Calculated properties

a-InGaZnO4, O atom (of a hydroxyl; neighbours Zn at 2.02 Å (which has 5 O), Zn at 2.08 Å (4 O), In at 2.39 Å (6 O); H at 0.979 Å; 0.98 Å from the defect) at interstitial H (charge +1; as a hydroxyl; nearest metals Zn at 2.4 Å, Zn at 2.5 Å, Zn at 2.5 Å, In at 2.7 Å and Ga at 2.9 Å), 1 eV broadening, energy scale calibrated to ZnO's measured peak
functional: r²SCAN with half a core hole
remark: such values missed their lab check; a learned potential made the glass
onset energy of the oxygen K-edge NEXAFS spectrum at the 0.25 Mb level: 533.64 eV
O K-edge XAS intensity-weighted average energy (IWAE, 528–548 eV): 539.98 eV
O K-edge XAS peak position (1st of 2 peaks): 535.4 eV
position of the 2nd of 2 oxygen K-edge absorption peaks: 539.5 eV

In-Ga-Zn oxide (amorphous, 3:1:1 metal atomic ratio), O atom (of a hydroxyl; neighbours Zn at 1.99 Å (which has 4 O), In at 2.13 Å (5 O), Zn at 2.41 Å (5 O); H at 1.000 Å; 1.0 Å from the defect) at interstitial H (charge +1; as a hydroxyl; nearest metals Zn at 2.4 Å, Zn at 2.4 Å, In at 2.6 Å, Zn at 2.8 Å and Zn at 2.9 Å), 1 eV broadening, energy scale calibrated to ZnO's measured peak
functional: r²SCAN with a full core hole
remark: such values missed their lab check; a learned potential made the glass
onset energy of the oxygen K-edge NEXAFS spectrum at the 0.25 Mb level: 532.96 eV
O K-edge XAS intensity-weighted average energy (IWAE, 528–548 eV): 539.56 eV
O K-edge XAS peak position (1st of 3 peaks): 535.8 eV
position of the 2nd of 3 oxygen K-edge absorption peaks: 538.7 eV
oxygen K-edge NEXAFS peak position (3rd peak out of 3): 546.3 eV